First-principles data

Compound; Space group; System; Functional; Remark; Result
antiferrodistortive TiSrO3; -; P = 3 GPa; HSE06 hybrid DFT; doubtful; hole eff. mass (directional harmonic avg.) 1.147 m0
C5H8S3; No. 15; -; DFT-LDA; doubtful; hole eff. mass (directional harmonic avg.) 3.156 m0
PbN3Br; No. 11; -; MS1; -; "hole eff. mass (directional harmonic avg.) 1.424 m0; median optical transition energy 5.273 eV"
Mg2PN3; Cmc21; -1.2% biaxial strain in the (100) plane; SCAN; -; hole eff. mass (directional harmonic avg.) 1.143 m0